crystal; symmetry; system; method; remark; result
amorphous SiO2 surface at a coverage of 4.1 OH per nm²; -; "O atom (in C4H11O3Si; bonded to C and Si) of the adsorbed product of the step O-Si(OEt)3* + H2O → O-Si(OH)(OEt)2* + EtOH (earlier: Si(OEt)4 binds at O-H and loses OEt as EtOH), 0.69 nm⁻² coverage"; PBEsol ΔSCF on r2SCAN+rVV10 geometries; "not checked against measurements; one small patch, and a learned potential made the glass; the surface is metastable, as it has a lower form; the product may have lower forms"; O 1s binding energy shift vs. O bound to C and Si in gaseous Si(OEt)4 0.20 eV
amorphous 3:1:2 indium-gallium-zinc oxide; -; "O atom (neighbours Zn at 1.96 Å (which has 4 O), Zn at 1.97 Å (4 O), In at 2.21 Å (6 O), Zn at 2.27 Å (5 O); 2.59 Å from the defect) at interstitial H (charge -1; as H on metal; nearest metals Ga at 1.6 Å, Zn at 2.1 Å, In at 3.1 Å, Zn at 3.2 Å and In at 3.3 Å)"; r2SCAN ΔSCF; "not checked against measurements; a learned potential made the glass; usually not the lowest form at this charge; includes a lasting rearrangement of the glass; without the cell's charged background, about 0.2 eV higher per unit of positive charge"; O 1s chemical shift in binding energy, referenced to the average of all O sites in the defect-free film -0.64 eV
amorphous In-Ga-Zn oxide (In:Ga:Zn = 4:2:3); -; "O atom (neighbours Ga at 1.94 Å (which has 4 O), In at 2.14 Å (5 O), In at 2.16 Å (6 O), In at 2.25 Å (6 O); 3.78 Å from the defect) at interstitial H (charge -1; as H on metal; nearest metals In at 1.9 Å, Ga at 2.0 Å, Ga at 2.1 Å, Ga at 2.8 Å and Zn at 3.4 Å)"; r2SCAN ΔSCF; "not checked against measurements; a learned potential made the glass; usually not the lowest form at this charge; without the cell's charged background, about 0.2 eV higher per unit of positive charge"; O 1s chemical shift in binding energy, referenced to the average of all O sites in the defect-free film -0.34 eV
monoclinic HfO2(001) on amorphous SiO2; -; "O atom (bonded to 1 Si at 1.59 Å and 1 Hf at 2.01 Å with an angle of 142°; 1.3 Å from the defect's centre; 0.4 Å into the amorphous SiO2 from the interface) at an O vacancy (charge +2; 0.2 Å into the monoclinic HfO2 from the interface) in a stack"; HSE06 ΔSCF; "atoms' shifts narrowly missed their lab check; one small model of the interface; includes a wider rearrangement of the stack; atoms move off their sites; the defect has rebonded away from its first site; not converged with the cell's size"; ΔE_B(O 1s) relative to the same atom in the defect-free system 0.24 eV
Mo(110)/a-Al2O3/Mo(110) (+6.2 O/nm²); -; "O atom (bonded to 4 Al at 1.82 to 2.14 Å; 4.4 Å into the amorphous Al2O3 from the electrode's outer plane) in a stack"; PBEsol ΔSCF on r2SCAN geometries; "atoms' shifts narrowly missed their lab check; one small model of the interface; the stack has a lower, rebuilt form; the shift's zero is unsure by a few tenths of an eV"; "core-level shift (CLS) of O 1s from its mean binding energy in amorphous Al2O3 between 3 and 5.5 Å from the metal 1.15 eV; initial-state part of the O 1s XPS chemical shift, measured from the mean peak position 3–5.5 Å away from the metal in the amorphous Al2O3 1.11 eV; core-hole screening contribution to the O 1s shift with respect to the average line in the amorphous Al2O3 between 3 and 5.5 Å from the metal 0.04 eV"
amorphous ternary oxide containing indium and gallium in a mole ratio of 1 to 5; -; O atom (neighbours Ga at 1.83 Å (which has 4 O), Ga at 1.85 Å (4 O), Ga at 1.98 Å (5 O)), quenched structure 1, no defects; r2SCAN ΔSCF; "not checked against measurements; a learned potential made the glass"; O 1s chemical shift in binding energy, referenced to the average of all O sites in the defect-free film 0.76 eV
SiO2 on Si(001) under 1.5% biaxial tension; -; "O atom (bonded to 2 Si at 1.56 to 1.75 Å with an angle of 161°; 2.3 Å from the defect's centre; 4.9 Å into the amorphous SiO2 from the interface) at interstitial H (charge -1; 5.3 Å into the amorphous SiO2 from the interface) in a stack"; r2SCAN ΔSCF on HSE06 geometries; "atoms' shifts narrowly missed their lab check; one small model of the interface"; ΔBE(O 1s) vs. the interior mean of defect-free amorphous SiO2 -2.63 eV
amorphous 4:1:1 indium-gallium-zinc oxide; -; "O atom (neighbours Zn at 1.89 Å (which has 4 O), Zn at 1.96 Å (5 O), In at 1.98 Å (5 O); 2.5 Å from the defect) at an O vacancy holding one H (charge -1; as H on metal; the missing O was bonded to 4 In; nearest metals Ga at 1.7 Å, In at 1.7 Å, In at 1.8 Å, In at 3.2 Å and Zn at 3.6 Å)"; LAK ΔSCF on r2SCAN geometries; "not checked against measurements; a learned potential made the glass; it may ionize in a larger cell; metals trap two of the electrons, and in HSE06 such forms are almost never as stable as charge +1; without the cell's charged background, about 0.2 eV higher per unit of positive charge"; O 1s chemical shift in binding energy, referenced to the average of all O sites in the defect-free film -0.75 eV
clean TiN(100) slab; -; "O atom (bonded to H and C; donating an H bond to N) of intact adsorbed EtCOOH, 0.86 nm⁻² coverage"; PBEsol ΔSCF on r2SCAN+rVV10 geometries; "not checked against measurements; at best metastable, as a reacted form is lower; the hole is probably overscreened in this small cell"; core-level O 1s binding-energy shift (relative to O bonded to H and C in gaseous EtCOOH, after adding the adsorbate-free surface's work function) -3.44 eV
bare RuAl(110); -; "O atom (in OH; bonded to H, and to Al and 2 Ru of the surface; one of 2 alike) of reacted H2O2 (split into 2 × OH (on Al and Ru)), coverage 1.00 per nm²"; RPBE ΔSCF on r2SCAN+rVV10 geometries; "not checked against measurements; other products may be lower"; O 1s core-level shift relative to O bonded to H and O in gas-phase H2O2 (adsorbate-free surface's work function added) -4.05 eV
(100)-oriented Si0.5Ge0.5 in the 2×1 dimer reconstruction with one chemisorbed H at every dimer atom; -; "O atom (in CH3O2; bonded to C, and to Si of the surface) of reacted HCOOH (turned into CH3O2 (with H from the slab, on Si)), 0.82 nm⁻² coverage"; HSE06 ΔSCF on r2SCAN+rVV10 geometries; "not checked against measurements; one random arrangement of the alloy; other products may be lower"; O 1s XPS chemical shift referenced to the O atom bonded to C in the free HCOOH molecule -2.60 eV
non-crystalline InGaZnO4 formed by cooling at 270 kelvin per picosecond; -; "O atom (of a hydroxyl; neighbours Zn at 1.98 Å (which has 4 O), Zn at 1.99 Å (5 O), In at 2.13 Å (5 O); H at 1.030 Å; 1.03 Å from the defect) at interstitial H (charge +1; as a hydroxyl; nearest metals Zn at 2.4 Å, Zn at 2.5 Å, Zn at 2.6 Å, Ga at 2.6 Å and In at 2.6 Å)"; LAK ΔSCF on r2SCAN geometries; "a learned potential made the glass; without the cell's charged background, about 0.2 eV higher per unit of positive charge"; O 1s chemical shift in binding energy, referenced to the average of all O sites in the defect-free film 0.99 eV
a-HfO2/a-In3GaZn2O8 stack; -; "O atom (bonded to 3 Hf at 2.14 to 2.24 Å and 1 In at 2.29 Å; 0.5 Å into the amorphous HfO2 from the interface) in a stack"; HSE06 ΔSCF; "atoms' shifts narrowly missed their lab check; one small model of the interface; includes this model's interface dipole"; ΔE_B(O 1s) referenced to the average line position inside the a-In3GaZn2O8 layer 0.41 eV
bare monoclinic HfO2(-111); -; "O atom (in C2H3O2; bonded to C, and to Hf of the surface; one of 2 alike) of reacted acetic acid (split into C2H3O2 (on Hf) and H (on O)), coverage 0.76 per nm²"; r2SCAN ΔSCF on r2SCAN+rVV10 geometries; "not checked against measurements; other products may be lower"; "O 1s XPS chemical shift referenced to the O atom bonded to C in the free AcOH molecule -0.91 eV; ΔBE_initial(O 1s) vs. O bonded to C in AcOH(g) 0.93 eV; final-state effect on the O 1s core-electron binding energy shift from O bonded to C in gaseous AcOH -1.84 eV"
amorphous ternary oxide containing indium and zinc in a mole ratio of 1 to 5; -; "O atom (neighbours Zn at 1.97 Å (which has 3 O), Zn at 1.97 Å (4 O), Zn at 1.98 Å (4 O), In at 2.13 Å (5 O); 3.66 Å from the defect) at an O vacancy holding one H (charge +1; as H on metal; the missing O was bonded to 1 In and 3 Zn; nearest metals Zn at 1.9 Å, Zn at 2.0 Å, In at 2.4 Å, Zn at 2.8 Å and Zn at 3.1 Å)"; HSE06 ΔSCF on r2SCAN geometries; "not checked against measurements; a learned potential made the glass; without the cell's charged background, about 0.2 eV higher per unit of positive charge"; O 1s chemical shift in binding energy, referenced to the average of all O sites in the defect-free film 0.68 eV
a-La2O3/a-SiO2 stack; -; "O atom (bonded to 3 La at 2.29 to 2.63 Å; 2.4 Å into the amorphous La2O3 from the interface) in a stack"; PBEsol ΔSCF on HSE06 geometries; "atoms' shifts narrowly missed their lab check; one small model of the interface"; "ΔE_B(O 1s) referenced to the average line position inside the a-La2O3 layer -0.03 eV; initial-state O 1s CLS (vs. a-La2O3 interior average) 0.01 eV; final-state part of the O 1s CLS (vs. a-La2O3 interior mean) -0.04 eV"
amorphous In-Ga-Zn oxide (In:Ga:Zn = 1:3:6); -; "O atom (neighbours Zn at 1.86 Å (which has 3 O), Zn at 2.00 Å (4 O), Zn at 2.03 Å (4 O), In at 2.17 Å (5 O); 2.91 Å from the defect) at an O vacancy holding one H (charge +1; as H on metal; the missing O was bonded to 1 In and 2 Zn; nearest metals Zn at 1.9 Å, In at 2.1 Å, Zn at 2.4 Å, Zn at 3.0 Å and Zn at 3.0 Å)"; HSE06 ΔSCF on r2SCAN geometries; "not checked against measurements; a learned potential made the glass; without the cell's charged background, about 0.2 eV higher per unit of positive charge"; O 1s chemical shift in binding energy, referenced to the average of all O sites in the defect-free film 0.61 eV
orthorhombic Hf0.5Zr0.5O2(100) on amorphous Al2O3; -; "O atom (bonded to 3 Al at 1.76 to 1.98 Å; 2.6 Å from the defect's centre; 2.0 Å into the amorphous Al2O3 from the interface) at interstitial H (charge +1; 1.5 Å into the amorphous Al2O3 from the interface) in a stack"; HSE06 ΔSCF; "atoms' shifts narrowly missed their lab check; one small model of the interface; the alloy is an ordered stand-in; includes this model's interface dipole"; core-level O 1s binding-energy shift (relative to the mean line inside the orthorhombic Hf0.5Zr0.5O2 without the defect) 0.55 eV
amorphous 1:3:2 indium-gallium-zinc oxide; -; "O atom (of a hydroxyl; neighbours Zn at 1.99 Å (which has 4 O), Ga at 2.10 Å (5 O); H at 0.981 Å; 0.98 Å from the defect) at interstitial H (charge -1; as a hydroxyl; nearest metals Zn at 2.3 Å, Ga at 2.4 Å, Ga at 2.4 Å, In at 2.8 Å and In at 3.2 Å)"; r2SCAN ΔSCF; "a learned potential made the glass; metals trap two of the electrons, and in HSE06 such forms are almost never as stable as charge +1; includes a lasting rearrangement of the glass; without the cell's charged background, about 0.2 eV higher per unit of positive charge"; O 1s chemical shift in binding energy, referenced to the average of all O sites in the defect-free film 1.25 eV
rutile GeO2; P4_2/mnm, tetragonal; V_{O}–V_{O} complex, charge 0, atom: O with 2 Ge at 1.81 to 1.82 Å, 2.8 Å from the defect; PBEsol ΔSCF on r2SCAN geometries; such values missed their lab check; ΔE_B(O 1s) relative to the perfect crystal -1.05 eV
ordered Hf0.5Zr0.5O2; Pc, monoclinic; V_{O} defect, polar orthorhombic phase, Hf and Zr in alternate (001) planes, charge -2, on the O site with 2 Hf at 2.13 to 2.25 Å and 2 Zr at 2.13 to 2.26 Å, atom: O with 1 Hf at 2.08 Å and 2 Zr at 2.11 to 2.23 Å, 4.2 Å from the defect; HSE06 ΔSCF on r2SCAN geometries; such values missed their lab check; "O 1s core-level shift relative to the same site in the perfect crystal -0.71 eV; O 1s XPS chemical shift vs. the mean of all oxygen sites in the defect-free crystal -0.94 eV"
amorphous In-Ga-Zn oxide (In:Ga:Zn = 2:1:2); -; "O atom (neighbours Ga at 1.85 Å (which has 4 O), Ga at 1.93 Å (5 O), In at 2.23 Å (5 O); 2.57 Å from the defect) at an O vacancy (charge 0; the missing O was bonded to 1 In, 1 Ga and 1 Zn; nearest metals Zn at 1.7 Å, In at 1.8 Å, Ga at 2.4 Å, Zn at 2.9 Å and In at 3.2 Å)"; LAK ΔSCF on r2SCAN geometries; "not checked against measurements; a learned potential made the glass"; O 1s chemical shift in binding energy, referenced to the average of all O sites in the defect-free film 0.04 eV
clean GaAs(110) slab; -; "O atom (bonded to C, and to Ga of the surface; accepting an H bond from O) of intact adsorbed acetylacetone (enol), 0.74 nm⁻² coverage"; PBEsol ΔSCF on r2SCAN+rVV10 geometries; "not checked against measurements; less sure, as electrons probably drifted into a level that the hole pulls down"; core-level shift (CLS) of O 1s with respect to O bound to C in the free acetylacetone molecule 0.21 eV
GeO2/Ge(001) (model 2); -; "O atom (bonded to 1 H at 0.97 Å and 1 Ge at 1.73 Å with an angle of 110°; 4.0 Å into the amorphous GeO2 from the interface) in a stack"; r2SCAN ΔSCF on HSE06 geometries; "atoms' shifts narrowly missed their lab check; one small model of the interface"; ΔE_B(O 1s) referenced to the average line position inside the a-GeO2 layer -0.02 eV